Calculated properties

| formula | space group | case | method | ionization energy [eV] |
|---|---|---|---|---|
| Sb2TeSe5 | Cmcm | (110) surface | r2SCAN+rVV10 | 5.24 |
| Nb$_3$F$_7$ (010) surface | Cmce | - | r2SCAN+rVV10 | 4.59 |
| pyrite-type CdS2 | Pa-3 | (100) surface | r2SCAN+rVV10 | 5.23 |
| SrO (10$\bar{1}$0) surface | P6$_3$/mmc | - | r²SCAN | 3.64 |
| Ca$_2$Zr$_3$O$_8$ (0001) surface | R$\bar{3}$m | - | r²SCAN | 4.47 |
| Fe$_2$Ti$_2$TeSe (112) surface | P$\bar{4}$m2 | no spin | r2SCAN+rVV10 | 3.73 |
| Cu$_2$CdGe$_3$S$_8$ (11$\bar{2}$3) surface | R$\bar{3}$m | - | r²SCAN | 5.34 |
| Rb$_2$CuAsSe$_4$ (100) surface | I$\bar{4}$ | - | r²SCAN | 5.09 |
| Be(NO3)2 | I-42d | (100) surface | r2SCAN+rVV10 | 7.49 |
| MoTe (13$\bar{4}$0) surface | P6$_3$/m | - | r²SCAN | 5.17 |
| InAl4N5 | P21 | (100) surface | r²SCAN | 5.41 |
| MgS (10$\bar{1}$0) surface | P6$_3$/mmc | - | r²SCAN | 6.10 |
| BaHgS$_2$ (112) surface | I4/mcm | - | r2SCAN+rVV10 | 5.41 |
| BaSrBiInO$_6$ (010) surface | Pc | - | r²SCAN | 5.89 |
| CaMgPCl (0001) surface | P$\bar{3}$m1 | - | r²SCAN | 5.81 |
| CuZn$_5$S$_5$I (010) surface | Pmc2$_1$ | - | r2SCAN+rVV10 | 4.53 |